GGA-PBE gives mohite (dicopper tin trisulfide) ((001) in-plane biaxial strain of -1.2%) an E_strain of 2.571 meV atom⁻¹ and an avg. in-plane stress (+ = tension) of -1.566 GPa.
CHGNet 0.3.0 (machine-learned potential) gives cadmium diarsenide in I4122 ((001) in-plane biaxial strain of +1%) an E_strain of 0.313 meV atom⁻¹ and an avg. in-plane stress (+ = tension) of 0.211 GPa.